Simulation summary

cementite-type Pd3Si, temperature: 300, doping: 20 by r2SCAN with spin-orbit coupling -> n-type conductivity mass at 300 K and a doping level of 10²⁰ cm⁻³ 0.42 m_e, hole m*_cond at p = 10²⁰ cm⁻³ and 300 K 0.36 m_e
TiSe5 (titanium selenide) (Cmcm), temperature: 300, doping: 20 by r2SCAN with spin-orbit coupling -> n-type conductivity mass at 300 K and a doping level of 10²⁰ cm⁻³ 0.14 m_e, maximum n-type power factor at 300 K (τ = 10 fs) 30.1 μW/(cm K²), maximum n-type power factor along the best axis at 300 K (τ = 10 fs) 71.2 μW/(cm K²), hole m*_cond at p = 10²⁰ cm⁻³ and 300 K 0.14 m_e, p-type power factor maximised over carrier concentration at 300 K for a 10 fs scattering time 11.4 μW/(cm K²), maximum p-type power factor along the best axis at 300 K (τ = 10 fs) 17.8 μW/(cm K²)
half-Heusler TiPtGe, temperature: 300, doping: 20 by r2SCAN with spin-orbit coupling -> n-type conductivity mass at 300 K and a doping level of 10²⁰ cm⁻³ 0.68 m_e, maximum n-type power factor at 300 K (τ = 10 fs) 10.8 μW/(cm K²), maximum n-type power factor along the best axis at 300 K (τ = 10 fs) 10.8 μW/(cm K²), hole m*_cond at p = 10²⁰ cm⁻³ and 300 K 1.23 m_e, p-type power factor maximised over carrier concentration at 300 K for a 10 fs scattering time 10.0 μW/(cm K²), maximum p-type power factor along the best axis at 300 K (τ = 10 fs) 10.0 μW/(cm K²)